First-principles data

H_fcc/Ru(0001) at θ_H = 1, intact adsorbed AlEt3, adsorbed at a surface density of 0.99 × 10¹⁴ per cm² | r2SCAN on r2SCAN+rVV10 geometries | Φ (with adsorbate): 5.02 eV
clean cubic TaN(100) in a distorted geometry, intact adsorbed TaCl5, adsorbed at a surface density of 0.65 × 10¹⁴ per cm² | r2SCAN on r2SCAN+rVV10 geometries (remark: the thin slab distorts; the surface is metastable, as it has a lower form) | Φ (with adsorbate): 4.62 eV
bare Ir(111), intact adsorbed (1,5-cyclooctadiene)(ethylcyclopentadienyl)iridium, coverage 0.63 per nm² | r2SCAN on r2SCAN+rVV10 geometries (remark: partly dissociated, with a bond stretched by over 18%) | Φ (with adsorbate): 4.16 eV
bare Co(0001), intact adsorbed CO, coverage 1.19 per nm² | r2SCAN on r2SCAN+rVV10 geometries | Φ (with adsorbate): 5.34 eV